HSE06 hybrid DFT gives the Na(Ga) defect in monoclinic gallium oxide (Ga site in a shell of 6 O, mean radius 2.00 Å, charge states +2 and +1 with net moments of 2 μB and 1 μB respectively) (remark: such values missed their lab check) a photoluminescence linewidth at 0 K for recombination of a conduction-band electron with the defect in charge state +2 of 0.50 eV.
r2SCAN meta-GGA gives the H(i) defect in tungstenite (tungsten disulfide) (#194) (net spin moment: 1 μB for charge 0, 0 μB for charge -1) (remark: such values missed their lab check) a photoluminescence linewidth at 0 K for recombination of a valence-band hole with the defect in charge state -1 of 0.11 eV.
DD-r²SCAN gives the Sn(In)–V(O) complex in c-indium oxide (In site in a shell of 6 O, mean radius 2.19 Å, charge states +3 and +2 with net moments of 0 μB and 1 μB respectively) (remark: one charge is never the lowest (negative U); the pair isn't bound at some charges; the host also self-traps holes; such values missed their lab check) a photoluminescence linewidth at 0 K for recombination of a valence-band hole with the defect in charge state +2 of 0.43 eV.
r2SCAN meta-GGA gives the Fe(i) defect in alpha-alumina (#167) (net spin moment: 3 μB for charge +1, 2 μB for charge 0) (remark: such values missed their lab check) a photoluminescence linewidth at 0 K for recombination of a valence-band hole with the defect in charge state 0 of 0.77 eV.
DD-r²SCAN gives the S(O) defect in HZO (HfZrO4) (#7) (1Hf+2Zr-coordinated O site (mean 2.11 Å), net spin polarization 0 μB in the 0 charge state and 1 μB in the -1 charge state, 0 state taken in its metastable configuration) (remark: the host also self-traps holes; such values missed their lab check) a photoluminescence linewidth at 0 K for recombination of a valence-band hole with the defect in charge state -1 of 0.54 eV.
DD-r²SCAN gives the Sb(B) defect in cubic boron arsenide (net spin moment: 1 μB for charge +1, 0 μB for charge 0) (remark: such values missed their lab check) a photoluminescence linewidth at 0 K for recombination of a valence-band hole with the defect in charge state 0 of 0.14 eV.
HSE06 hybrid DFT predicts that Sn on Hf's site next to interstitial H in monoclinic HfO2 (P21/c) (net spin 0 μB at charge -1 and 1 μB at charge -2, in a metastable form at charge -1) (remark: one charge is never the lowest (negative U); the pair isn't bound at some charges; the host also self-traps holes; such values missed their lab check) has a photoluminescence linewidth at 0 K for recombination of a valence-band hole with the defect in charge state -2 of 0.60 eV.
HISS predicts that the Zn(Si) defect in 4H-silicon carbide (hexagonal Si site, spin moment 1 μB in charge state -1 and 0 μB in charge state -2) (remark: such values missed their lab check) has a photoluminescence linewidth at 0 K for recombination of a conduction-band electron with the defect in charge state -1 of 0.43 eV and a photoluminescence linewidth at 0 K for recombination of a valence-band hole with the defect in charge state -2 of 0.37 eV.
HISS gives the C(La) defect in A-type lanthanum oxide (net spin moment: 1 μB for charge -4, 0 μB for charge -5) (remark: the same atoms are lower as another defect; an unsure charge correction; the host also self-traps holes; such values missed their lab check) a photoluminescence linewidth at 0 K for recombination of a valence-band hole with the defect in charge state -5 of 0.43 eV.
HISS predicts that the C(Si)–Ti(Si) complex in beta-silicon nitride (spin magnetic moments of 0 and 1 μB in charge states -2 and -3, respectively, metastable in charge state -3) (remark: the spin is unsure; such values missed their lab check) has a photoluminescence linewidth at 0 K for recombination of a valence-band hole with the defect in charge state -3 of 0.56 eV.
HISS gives the Bi(Si)–Pt(Si) complex in diamond cubic silicon (spin magnetic moments of 1 and 0 μB in charge states 0 and -1, respectively, metastable in charge state -1) (remark: the spin is unsure; such values missed their lab check) a photoluminescence linewidth at 0 K for recombination of a conduction-band electron with the defect in charge state 0 of 0.09 eV and a photoluminescence linewidth at 0 K for recombination of a valence-band hole with the defect in charge state -1 of 0.11 eV.
HISS gives the Al(C)–V(C) complex in cubic carbon (C) (#227) (net spin moment: 0 μB for charge +1, 1 μB for charge 0) (remark: such values missed their lab check) a photoluminescence linewidth at 0 K for recombination of a conduction-band electron with the defect in charge state +1 of 0.30 eV and a photoluminescence linewidth at 0 K for recombination of a valence-band hole with the defect in charge state 0 of 0.31 eV.
HISS gives Ir on Zr's site in monoclinic ZrO2 (P21/c) (net spin 4 μB at charge +3 and 3 μB at charge +2) (remark: the spin is unsure; such values missed their lab check) a photoluminescence linewidth at 0 K for recombination of a conduction-band electron with the defect in charge state +3 of 0.58 eV.
HISS gives a vanadium substitutional on Ti in rutile titanium dioxide (net spin moment: 0 μB for charge +1, 1 μB for charge 0) (remark: depends on the cell's size; such values missed their lab check) a photoluminescence linewidth at 0 K for recombination of a conduction-band electron with the defect in charge state +1 of 0.62 eV.
HSE06 hybrid DFT gives the Ni(Mg) defect in periclase (magnesium oxide) (net spin moment: 0 μB for charge +2, 1 μB for charge +1) (remark: such values missed their lab check) a photoluminescence linewidth at 0 K for recombination of a conduction-band electron with the defect in charge state +2 of 0.75 eV.
HISS gives the H(i) defect in cubic scandium oxide (net spin moment: 1 μB for charge 0, 0 μB for charge -1) (remark: one charge is never the lowest (negative U); such values missed their lab check) a photoluminescence linewidth at 0 K for recombination of a conduction-band electron with the defect in charge state 0 of 0.72 eV and a photoluminescence linewidth at 0 K for recombination of a valence-band hole with the defect in charge state -1 of 0.66 eV.